Simulation summary

Within PBEsol on rescaled r2SCAN geometries, the V_Si–H complex in hexagonal pentatitanium trisilicide in P6₃/mcm, no. 193 (remark: not checked against measurements) is found to have a log10 of the vacancy concentration per host atom required to trap 50% of the H at 100 °C of -4.9, a log10 of the vacancy concentration per host atom required to trap 50% of the H at 400 °C of -3.1 and a log10 of the vacancy concentration per host atom required to trap 50% of the H at 800 °C of -2.3.

The V_Ta–H complex in hexagonal tantalum disilicide in P6₂22, no. 180 was studied in DFT (r2SCAN) (remark: not checked against measurements), where its log10 of the vacancy concentration per host atom required to trap 50% of the H at 100 °C equals -8.8, its log10 of the vacancy concentration per host atom required to trap 50% of the H at 400 °C equals -5.2 and its log10 of the vacancy concentration per host atom required to trap 50% of the H at 800 °C equals -3.6.